transition-state theory on optB88-vdW//r²SCAN+rVV10 predicts that trimethylaluminium adsorbed on a full inhibitor layer of butanethiol (bound by BuSH → C4H9* + S* + ½ H2; 2.7 per nm²), less one molecule per cell, on bare W(110) (1.48 nm² cell, gas at 10 Pa) (remark: not checked against measurements; with estimated vibrations) has a log10(equilibrium coverage) of the molecularly adsorbed species at 250 °C, as a fraction of sites and with reactions neglected of -0.2.

transition-state theory on optB88-vdW//r²SCAN+rVV10 predicts that MoCl5 adsorbed on a full inhibitor layer of dichlorodimethylsilane (bound by SiMe2Cl2 + H* → SiC2H6Cl* + HCl; 2.6 per nm²), less one molecule per cell, on amorphous Si3N4 with 4.3×10¹⁴ cm⁻² NH2 and 4.3×10¹⁴ cm⁻² NH (1.16 nm² cell, gas at 10 Pa) (remark: not checked against measurements; one patch of a glass that a learned potential made; the slab has a lower form; with estimated vibrations) has a log10(equilibrium coverage) of the molecularly adsorbed species at 400 °C, as a fraction of sites and with reactions neglected of -5.3.

transition-state theory on r²SCAN+rVV10 gives tricarbonyl(trimethylenemethane)ruthenium adsorbed on a full inhibitor layer of butanethiol (bound by BuSH → C4H9S* + ½ H2; 5.6 per nm²), less one molecule per cell, on clean TiN (100) facet (1.78 nm² cell, gas at 10 Pa) (remark: not checked against measurements; the reference layer relaxed to a lower form; with estimated vibrations) a log10(equilibrium coverage) of the molecularly adsorbed species at 250 °C, as a fraction of sites and with reactions neglected of -10.1.

transition-state theory on ωB97M-V//r²SCAN+rVV10 gives bis(cyclopentadienyl)dimethylhafnium adsorbed on a full inhibitor layer of bis(dimethylamino)dimethylsilane (bound by SiMe2(NMe2)2 + H* → SiC4H12N* + C2H7N; 2.1 per nm²), less one molecule per cell, on amorphous SiO2 with 4.1 OH/nm² (1.45 nm² cell, gas at 10 Pa) (remark: not checked against measurements; one patch of a glass that a learned potential made; the reference layer relaxed to a lower form; the slab has a lower form; with estimated vibrations) a log10(equilibrium coverage) of the molecularly adsorbed species at 250 °C, as a fraction of sites and with reactions neglected of -5.6.

transition-state theory on HSE06-D3(BJ)//r²SCAN+rVV10 gives H2 adsorbed on a full inhibitor layer of (dimethylamino)trimethylsilane (bound by SiMe3(NMe2) + H* → SiC3H9* + C2H7N; 3.0 per nm²) on m-ZrO2(-111) hydroxylated with 4.5 bridging OH nm⁻² (1.33 nm² cell, gas at 10 Pa) (remark: r2SCAN+rVV10 missed its lab check on layers' densities and losses) a log10(equilibrium coverage) of the molecularly adsorbed species at 250 °C, as a fraction of sites and with reactions neglected of -6.0.

transition-state theory on optB88-vdW//r²SCAN+rVV10 predicts that bis(ethylcyclopentadienyl)ruthenium adsorbed on a full inhibitor layer of thiophene (bound by thiophene → C4H4S*; 2.5 per nm²) on bare Ru(0001) (1.57 nm² cell, gas at 10 Pa) (remark: not checked against measurements; with estimated vibrations) has a log10(equilibrium coverage) of the molecularly adsorbed species at 250 °C, as a fraction of sites and with reactions neglected of -4.2.

transition-state theory on HSE06-D3(BJ)//r²SCAN+rVV10 gives tetrakis(dimethylamido)hafnium adsorbed on a full inhibitor layer of hexamethyldisilazane (bound by SiMe3(NHSiMe3) + H* → SiC3H9* + SiC3H11N; 2.5 per nm²) on amorphous HfO2 with 6.7 OH per nm² (1.19 nm² cell, gas at 10 Pa) (remark: not checked against measurements; one patch of a glass that a learned potential made; with estimated vibrations) a log10(equilibrium coverage) of the molecularly adsorbed species at 250 °C, as a fraction of sites and with reactions neglected of -7.2.

transition-state theory on r²SCAN+rVV10 gives H2 adsorbed on a full inhibitor layer of pivalic acid (bound by tBuCOOH → C5H9O2* + ½ H2; 3.4 per nm²) on clean Cu(111) surface (1.48 nm² cell, gas at 10 Pa) (remark: this method missed its lab check on layers' densities and losses) a log10(equilibrium coverage) of the molecularly adsorbed species at 250 °C, as a fraction of sites and with reactions neglected of -7.8.

transition-state theory on r²SCAN+rVV10 gives MoCl5 adsorbed on OH-covered wurtzite CoO(0001) (5.7 bridging OH/nm²) as a model for the native oxide on Co (1.40 nm² cell, gas at 10 Pa) (remark: not checked against measurements; includes a rearrangement of the surface) a log10(equilibrium coverage) of the molecularly adsorbed species at 250 °C, as a fraction of sites and with reactions neglected of 0.0.

transition-state theory on HSE06-D3(BJ)//r²SCAN+rVV10 predicts that Mo(CO)6 adsorbed on a full inhibitor layer of 1,3-dimethylimidazol-2-ylidene (bound by IMe → IMe*; 0.9 per nm²) on amorphous Al2O3 with 7.2 OH/nm² (1.11 nm² cell, gas at 10 Pa) (remark: not checked against measurements; one patch of a glass that a learned potential made; the slab has a lower form; with estimated vibrations) has a log10(equilibrium coverage) of the molecularly adsorbed species at 250 °C, as a fraction of sites and with reactions neglected of -4.4.

transition-state theory on rev-vdW-DF2//r²SCAN+rVV10 gives Mo(CO)6 adsorbed on a full inhibitor layer of 1,2,4-triazole (bound by triazole → C2H3N3*; 2.6 per nm²) on bare Mo(110) (1.54 nm² cell, gas at 10 Pa) (remark: not checked against measurements; with estimated vibrations) a log10(equilibrium coverage) of the molecularly adsorbed species at 250 °C, as a fraction of sites and with reactions neglected of -8.7.

transition-state theory on rev-vdW-DF2//r²SCAN+rVV10 predicts that MoOCl4 adsorbed on SiC (4H polytype, (0001) surface, one OH bound to each top Si) (0.98 nm² cell, gas at 10 Pa) (remark: not checked against measurements; an electron probably moves on adsorption; on the hexagonally stacked one of this polytype's two terraces) has a log10(equilibrium coverage) of the molecularly adsorbed species at 250 °C, as a fraction of sites and with reactions neglected of -9.0.

transition-state theory on HSE06-D3(BJ)//r²SCAN+rVV10 gives (cyclopentadienyl)trimethoxohafnium adsorbed on amorphous TiO2 with 4.1 OH/nm² (1.46 nm² cell, gas at 10 Pa) (remark: not checked against measurements; one patch of a glass that a learned potential made) a log10(equilibrium coverage) of the molecularly adsorbed species at 250 °C, as a fraction of sites and with reactions neglected of -0.1.

transition-state theory on ωB97M-V//r²SCAN+rVV10 gives bis(ethylcyclopentadienyl)ruthenium adsorbed on a full inhibitor layer of butylphosphonic acid (bound by BuPO3H2 + OH* → PC4H10O3* + H2O; 4.7 per nm²), less one molecule per cell, on amorphous Ta2O5 with 4.7 OH/nm² (1.27 nm² cell, gas at 10 Pa) (remark: not checked against measurements; one patch of a glass that a learned potential made; the reference layer relaxed to a lower form; the slab has a lower form; with estimated vibrations) a log10(equilibrium coverage) of the molecularly adsorbed species at 250 °C, as a fraction of sites and with reactions neglected of -6.7.